Crystal	Case	Method	Remark	Cu 2p3/2 BE (vs. EF, one-point calibration to experiment) [eV]	ΔBE(Cu 2p3/2) vs. the substrate peak [eV]
bare Cu(100) surface	surface Cu atom (bonded to 8 Cu, and to Si of the adsorbate; level with the adsorbate-free surface's top heavy atom) beside reacted SiH3(NiPr2) (split into C6H16NSi (on Cu) and H (on Cu)), θ = 0.99 nm⁻²	RPBE ΔSCF on r2SCAN+rVV10 geometries	its lab check passed, but had no case like this; other products may be lower	932.83	0.02